Computed values

formula  theory  result
Si(+2)–Si(+3)–O pathway for silicon migration at the interface of (110)-oriented silicon with SiO2 (structural model B, entry 9: Si–Si = 2.30 Å, Si–O–Si = 127°)  HSE06 (CP2K, on relaxed structures, arrangements: 3)  formation energy relative to the atom in crystalline Si 4.71 eV
C-decorated Ru (10-13) grain boundary (interstitial sites 1 and 3 occupied)  r²SCAN  segregation energy per defect -0.83 eV; boundary energy -0.4 J/m²; excess volume 0.538 Å; specific resistance 0.663 fΩ m²
O/Zr(0001) system at an applied strain of -1.3%  r2SCAN (VASP, four layers)  O adsorption energy at 1/4 ML -6.23 eV; O adsorption energy from 1/4 to 1/2 ML -6.07 eV; O adsorption energy from 1/2 to 1 ML -5.36 eV
P-for-Si substitution in layer 3 of a-Ti0.50(Si,Ge)0.50/Si0.5Ge0.5 interface sample 3 (site 1, NN: 2 Ge + 2 Si)  r2SCAN (our DFT code, on VASP's structure)  segregation energy from the bulk -0.8 eV; shift of the electron barrier -0.349 eV